{"compound": "clean (-111) face of HfO2 in the monoclinic phase", "system": "surface Hf atom (bonded to 6 O, and to F of the adsorbate; 0.8 Å below the adsorbate-free surface's top heavy atom) beside intact adsorbed MoF6, adsorbed at an areal density of 0.76/nm²", "method": "HSE06 ΔSCF on r2SCAN+rVV10 geometries", "remark": "its lab check passed, but had no case like this; at best metastable, as a reacted form is lower; less sure for a transition metal in a compound", "hafnium 4f7/2 core-electron binding energy shift (ΔCEBE) from the same level in the substrate [eV]": -0.03}